WO3 (tungsten trioxide) (P21/c, no. 14) by r²SCAN+U => static relative permittivity 41 [experiment: WO3 (monoclinic, P21/c): static permittivity = 1000 (298 K, approximate value)]
Sr8LaY7Te4S12 (R3m, no. 160) by GGA-PBEsol => average volume per atom 25 Å^3/atom
hafnium zirconium nitride (HfZr2N4) (Imma, no. 74), (001) slab by r²SCAN => surface formation energy 1.3 J m-2
sinoite (disilicon dinitride oxide) by r²SCAN for the defects, against the other code's G0W0 band edges => p-type doping limit above the G0W0 VBM 2.27 eV, depth of the n-type pinning level below the G₀W₀ quasiparticle CBM 1.45 eV
CaHo2Mg2Al15 intermetallic (R-3m, no. 166) by r²SCAN => average volume per atom 18 Å^3/atom
ytterbium iron nickel antimonide (YbFe3NiSb12) (R-3, no. 148) by r²SCAN => average volume per atom 25 Å^3/atom
2H-tungsten ditelluride, temperature: 900, bands: hse06, carriers: electrons, doping: 19 by AMSET without the carriers' screening of phonons (r²SCAN's bands fitted to HSE06's, with spin-orbit coupling) => μ_e (AMSET, 900 K) 124 cm² V⁻¹ s⁻¹, AMSET-calculated n-type mobility at 900 K along the axis with the second-highest mobility 159 cm² V⁻¹ s⁻¹, polar optical phonon (POP) fraction of intrinsic electron scattering at 900 K 68 %, inverse electron lifetime due to polar phonons in the impurity-free crystal at 900 K 15.9 per ps, AMSET carrier mobility at an n-type doping level of 10¹⁹ cm⁻³ and T = 900 K 79 cm² V⁻¹ s⁻¹, σ (AMSET, n_e = 10¹⁹ cm⁻³, T = 900 K) 127 S/cm
GaN (gallium nitride) by G0W0 from r²SCAN => calculated E_g,dir − E_g (G0W0, no excitonic effects) 0.00 eV
beta-USi2 (P6/mmm) by r²SCAN => highest magnetic moment on any atom 2.08 Bohr magnetons, J_s 0.00 T, magnitude of the spin polarization at the Fermi level 0.00 %, lowest energy among non-FM spin configurations, referenced to FM -63 meV per magnetic atom
titanium cobalt silicide (TiCoSi) (P-62m, no. 189) by r²SCAN+rVV10 => E_f -0.8 eV atom⁻¹
zinc-blende beryllium sulfide (F-43m, no. 216) by r²SCAN => inverse absorption coefficient α⁻¹ at 30.4 nm from time-dependent density functional theory 265.6 nm, inverse absorption coefficient α⁻¹ at 58.4 nm from time-dependent density functional theory 11.1 nm, TDDFT reflectance at 30.4 nm 0.37 %, TDDFT reflectance at 58.4 nm 22.3 %, absorption length ratio L_abs(30.4 nm)/L_abs(58.4 nm) 23.9
BeO (F-43m) by DD-RSH-CAM => calculated DD-RSH-CAM minimum direct gap minus fundamental gap 0.74 eV
DyLuNi3P3O (P4/nmm, no. 129) by r²SCAN => E_f -1.5 eV atom⁻¹
MoB2S4 (P-3m1, no. 164), temperature: 300 by Boltzmann equation in r²SCAN+rVV10 => average lattice thermal conductivity at 300 K from the Boltzmann transport equation with r2SCAN 90.11 W/m·K, mode-averaged phonon linewidth normalized by frequency at 300 K in r2SCAN with van der Waals corrections 0.2 %, fraction of the phonon thermal conductivity carried by interband tunneling at 300 K (r2SCAN BTE) 0.00 %
mitrofanovite Pt3Te4 (R-3m, no. 166) by the Boltzmann equation for a metal (on r²SCAN's electron-phonon coupling, with PBEsol's spin-orbit correction) => electronic mean free path ℓ at T = 300 K from r²SCAN, with any spin–orbit coupling correction included 10.2 nm, resistivity due to phonon scattering at 300 K, calculated with the r2SCAN functional and any correction for spin-orbit interaction 23.19 μΩ cm, ρ(300 K) for 8 nm × 8 nm wire (r2SCAN, SOC-corrected where applicable) 35.5 μΩ cm, Drude relaxation time at 300 K (r2SCAN, with any spin-orbit correction) 14.8 fs, resistivity anisotropy ρ_max/ρ_min 3.71, electrical resistivity due to phonon scattering at 300 K along the least resistive direction 17.54 μΩ cm
sodium actinium sulfide (NaAcS2) (I41/amd, no. 141) by HSE06 => calculated lowest direct bandgap 3.67 eV, calculated energy gap including spin-orbit interaction 3.49 eV
CuSiAsS (R3m) by r²SCANh => calculated bandgap 1.0 eV
NaLaAg2(BO3)2 (P21/c) by HSE06 => calculated lowest direct bandgap 3.61 eV, crystallographic density D_x 5.19 g/cm3, E_compound − E_competing phases 56 meV/atom
KBeP (Pnma) by HSE06 => calculated lowest direct bandgap 2.95 eV
BaPbZrPoO6 (C2/c, no. 15), (101) slab by r²SCAN => surface formation energy 0.6 J m-2
mercury indium telluride (HgIn2Te4) (I-4, no. 82), temperature: 300 by Boltzmann equation in PET-MAD, on a structure that the potential relaxed and DFT didn't => MLIP-BTE ⟨κ_lat⟩ at 300 K 1.64 W/m·K, largest principal value of the lattice thermal conductivity tensor at 300 K (machine learning interatomic potential, phonon BTE) 1.66 W/m·K, min. principal κ_L (300 K, BTE, MLIP) 1.62 W/m·K, max-to-min anisotropy ratio of the phonon thermal conductivity at 300 K from BTE calculations with a machine-learned force field 1.02, average isotopically pure lattice thermal conductivity at 300 K (BTE, machine-learning potential) 1.65 W/m·K, average phonon broadening relative to mode frequency at 300 K from the BTE with a machine-learning force field 1.50 %
TiS3 (titanium trisulfide) (P21/m, no. 11) by TASK => calculated TASK band gap indirectness (E_dir − E_g) 0.03 eV
ruthenium iridium oxide (Ru7IrO16) (Immm, no. 71) by r²SCAN => modulus of rigidity 108 GPa, Young modulus 286 GPa
rubidium praseodymium selenide (RbPrSe4) (I4/mcm, no. 140) by r²SCAN+rVV10 => maximum phonon frequency ω_max at the Gamma point (no NAC) 268 cm-1, wavenumber of the most intense Raman band 258 cm-1, Raman scattering efficiency of the strongest peak above 50 cm⁻¹ 7263.9 10⁻⁹ per cm and steradian, area fraction of the strongest peak in the Raman spectrum 68 %, total Raman efficiency S_tot for shifts above 50 cm⁻¹ without LO lines 10720.4 10⁻⁹ per cm and steradian